First-principles data

* Na4TiO4 [P-1], neutral Na vacancy defect (site 2 of 4), simulation box of 36 atoms: PBEsol net μ_spin per cell 1 μ_B, highest spin magnetic moment among all atomic sites 0.202 μ_B
* WMn2Si (110) [Fm-3m], 6.1 Å thick film: PET-OMat-S (machine-learned potential) surface energy γ 2.57 J/m2
* Ga4Al2P3As3 [Pm], Pb substituting for Al (next to 2 As and 2 P), 1 out of 4: HSE06 calculated width of the largest electronic gap close to E_F 0.620 eV, calculated energy gap between occupied and unoccupied states 0.000 eV
* PtZn8 [I4/mmm]: HSE06 average volume per atom 14.5 Å³/atom
* K2CdSn [Cmcm], Al substituting for Cd, 1 out of 8: PBEsol (remark: doubtful) net μ_spin per cell 0.248 μ_B, highest spin magnetic moment among all atomic sites 0.013 μ_B
* Pt2BiSbSe2 [Pm]: PBEsol enthalpy of mixing ΔH_mix from the Pmn21 end members PtSbSe and PtBiSe -0.272 meV per atom
* MnPdNiGa (100) [I-4m2], 7.6 Å thick film: HSE06 DOS within ~0.2 eV of E_F 0.331 states/eV per atom, degree of spin polarisation around E_F -16.26 %, highest spin magnetic moment among all atomic sites 4.537 μ_B
* NbN [P-62m], Ti substituting for Nb (3-fold site), 1 out of 18: HSE06 energy of substitution -0.94 eV
* ScSe2, Zr substituting for Sc in a sheet, 1 out of 12: r2SCAN+D3(BJ) (remark: doubtful: it includes the strain energy of another functional's geometry) energy of substitution 0.72 eV
* Au5Ag4Zn (101) [P4/mmm], 11.4 Å thick film: r2SCAN+SOC work function 4.61 eV
* TaW2MoP4 [P-6m2]: r2SCAN+SOC DOS within ~0.2 eV of E_F 0.390 states/eV per atom
* LaCoIrGe2 [I-4m2], neutral La antisite on the Ir site, 25-atom host supercell, chemical potentials taken from the elemental phases: PBEsol formation energy E_f 3.07 eV
* Zn4Hf3SnO12 [P-1]: PBEsol (remark: doubtful: the cell and its end members may not have kept one structure) enthalpy of mixing ΔH_mix from the Pnma end members ZnHfO3 and ZnSnO3 -0.096 meV per atom
* Cs2AsBr5 [I4mm], neutral Cs vacancy defect, 32-atom host supercell, chemical potentials taken from the elemental phases: PBEsol formation energy E_f 4.50 eV
* CrFePt6 [P4/mmm]: r2SCAN average volume per atom 14.8 Å³/atom
* TiGa2 [I41/amd], (001) surface, 12.1 Å film: OFR2 calculated band gap 0.00 eV
* CaRh2Al2 [P4/mbm], (100) surface, 11.1 Å film: r2SCAN work function 4.41 eV
* Co4Ga3Ge (110) [P4/mmm], 4.0 Å thick film: PET-OMat-S (machine-learned potential) surface energy γ 1.23 J/m2
* YPdAuAg [I-4m2]: r2SCAN formation energy -0.63 eV/atom
* Ba2Mg6In [C2/m], Sr substituting for Ba, 1 in 8: HSE06 energy of substitution 0.05 eV
* TaWRu6 [P4/mmm], neutral Ta vacancy defect, 32-atom host supercell, chemical potentials taken from the elemental phases: r2SCAN formation energy E_f 4.82 eV
* Ti2TaNbTe2 [P4mm]: rev-vdW-DF2 DOS within ~0.4 eV of E_F 0.751 states/eV per atom, enthalpy of mixing ΔH_mix from the P4/nmm end members TiNbTe and TiTaTe -0.287 meV per atom
* MnFeAs [P-62m], (10-10) surface, 5.4 Å film: r2SCAN mean nearest-neighbour distance 2.442 Å, slab thickness between the outermost nuclei 4.104 Å, minimum distance between any two atoms 2.403 Å
* V2Pt3S3Se7, sheet: PBEsol (remark: doubtful) ionization potential 4.99 eV